formula & symmetry & case & theory & remark & result \\
\hline
Ta2W & C2/m & Nb substituting for W, 1 in 12 & DFT-PBEsol & - & ΔE$_{sub}$ 0.17 eV \\
monoclinic Sn$_3$Si$_{13}$ & #8 & neutral $\mathrm{V_{Sn}}$ center (site 1 of 3), Si-rich case, periodic cell with 32 atoms & PET-OMat-S (machine-learned potential) & - & formation energy 2.71 eV \\
Pb2Cd2S3Te & P1 & neutral S vacancy (site 2 of 3), 32-atom cell & DFT-r2SCAN & - & mean outward relaxation of the nearest neighbours around the defect -0.069 Å; maximum atomic displacement in the host lattice 0.389 Å \\
Cs4CaF5 & I4/m & neutral Cs vacancy, 30-atom cell, from the pure elements & DFT-PBEsol & - & formation energy 0.27 eV \\
NaPSe3 & P-1 & (100) surface, 17.6 Å film & SG4 & - & CBM depth below vacuum 4.11 eV \\
tetragonal BaCuPS$_4$ & #82 & $\mathrm{Ni_{Cu}}$ center, 1 out of 4 & DFT-PBEsol & - & net μ$_{spin}$ per cell 1 μB; maximum site-projected spin moment 0.604 μB \\
tetragonal NbNi$_2$Al & #123 & $\mathrm{Au_{Ni}}$ center, Au doping level: 12.5% & SG4 & - & electronic density of states near the Fermi level (within about 0.4 eV) 0.713 states/eV per atom \\
tetragonal HfAgZn & #107 & (100) surface, 7.6 Å thick film & DFT-r2SCAN & - & electronic density of states near the Fermi level (within about 0.2 eV) 0.716 states/eV per atom \\
triclinic Zr$_4$VCN$_4$ & #1 & - & r2SCAN+D3(BJ)-ATM+SOC & - & electronic density of states near the Fermi level (within about 0.4 eV) 0.388 states/eV per atom \\
orthorhombic CsAgSe$_4$ & #19 & neutral $\mathrm{V_{Se}}$ center (next to 2 Ag and 1 Se), 24-atom supercell, elemental reference states & SCAN & doubtful: it includes the strain energy of another functional's geometry & formation energy 0.68 eV \\
monoclinic Hf$_3$PtS$_8$ & #10 & freestanding sheet, thickness of 2 layers & r2SCAN+D3(BJ) & - & electron band mass 0.57 m₀ \\
Ta2NiGe & P21/m & (010) surface, 7.2 Å film & DFT-HSE06 & - & electronic density of states near the Fermi level (within about 0.2 eV) 0.598 states/eV per atom \\